SevenNet-0 (machine-learned potential) predicts that LaAu2Ag2 (space group I4/mmm) has an E_f of -0.46 eV atom⁻¹. vdW-DF3-opt2 gives GaCsSe2 (space group C2/c) (remark: doubtful: it includes the strain energy of another functional's geometry) an E_f of -0.97 eV atom⁻¹. optB88-vdW predicts that Zn2Ga3Al3 (space group Immm) (remark: doubtful: it includes the strain energy of another functional's geometry) has an E_f of 0.09 eV atom⁻¹. SCAN predicts that chalcopyrite AgInS2 (space group I-42d) (remark: doubtful: it includes the strain energy of another functional's geometry) has an E_f of -0.58 eV atom⁻¹. DFT (r2SCAN) gives tin monotelluride (space group P63/mmc) an E_f of -0.20 eV atom⁻¹. As measured, SnTe (Fm-3m) has a formation enthalpy of -59.4 kJ/mol, or -0.308 eV/atom. DFT (PBEsol) predicts that PdBaGe2 (space group R-3m) has an E_f of -0.68 eV atom⁻¹. MACE-MPA-0 (machine-learned potential) gives ZnCd3Te4 (space group Cm) an E_f of -0.48 eV atom⁻¹. SevenNet-0 (machine-learned potential) gives CuYOSe (space group P4/nmm) an E_f of -1.98 eV atom⁻¹. AM05 predicts that Cu3Pt12W (space group P4/mmm) (remark: doubtful: it includes the strain energy of another functional's geometry) has an E_f of -0.16 eV atom⁻¹. DFT (r2SCAN) predicts that Ga4Ba (space group I4/mmm) has an E_f of -0.51 eV atom⁻¹. DFT (r2SCAN) gives AuRhNb (space group I4mm) an E_f of -0.36 eV atom⁻¹. MACE-MPA-0 (machine-learned potential) predicts that Nb2TiCN2 (space group I4/mmm) has an E_f of -1.02 eV atom⁻¹.